Simulation summary

At the PBE level, ScTaO4 [C2/c, monoclinic] shows a computed smallest direct gap of 3.916 eV.
In experiments on unstrained ZnO (adamantine, P63mc), the band gap is 3.3 eV (300 K). At the PBE level, wurtzite ZnO [P63mc, hexagonal] (under uniaxial strain of -2% in the [0001] direction) shows a computed smallest direct gap of 0.758 eV.
At the HSE03 level, ordered CdSe0.375Te0.625 [Pm, monoclinic] (under uniaxial strain of -1.2% in the [010] direction) shows a computed smallest direct gap of 0.903 eV.
According to HSE06@PBE, AlBN2 [Amm2, orthorhombic] (P = 2 GPa) has a computed smallest direct gap of 4.535 eV.